DFT results

According to transition-state theory on r2SCAN+rVV10 (no better than guessing on published processes), the initial uptake of tetrakis(dimethylamido)hafnium after the inhibitor butanal (100 Pa; a full layer wherever it stays) on bare W(110) versus amorphous HfO2 with 6.7 OH per nm² (precursor at 10 Pa) (remark: this method missed its lab check on sticking probabilities; first steps on ideal surfaces, not a film's selectivity; one patch of a glass that a learned potential made; this approach missed its lab check on selectivity; uptake on HfO2 is rough; uptake on W(110) may be too high) has a log10 of the W(110)/HfO2 uptake rate ratio at 150 °C of -17.8, a log10 of the W(110)/HfO2 uptake rate ratio at 250 °C of -16.5 and a log10 of the W(110)/HfO2 uptake rate ratio at 350 °C of -15.5.